First-principles data

With r2SCAN+rVV10, we obtain for the (100) surface of DyBi (space group Fm-3m) a surface energy of 0.72 J/m².
With r2SCAN, we obtain for MgO8Sb4 (space group P-1) a net moment of 0.00 μB per atom.
Calculations on a (001) slab of monoclinic strontium orthosilicate (atoms: as cut) with r2SCAN yield a semilocal ionisation energy of 4.04 eV and a semilocal electron affinity of -1.36 eV.
Calculations on GaN4Ti3 (space group Pm-3m) with r2SCAN+rVV10 yield an energy of formation of -1.46 eV per atom.